Computed values

Formula; Space group; System; Functional; Result
ordered Ga0.4Al0.6; No. 71; (010) surface, thickness t = 10.3 Å; rSCAN; work function 4.4 eV
Ni2Pd2CoFe5; No. 10; Fe_{Ni}[0] center, pure-element reservoirs, 30-atom supercell; DFT (PBE); defect formation enthalpy ΔHf 0.4 eV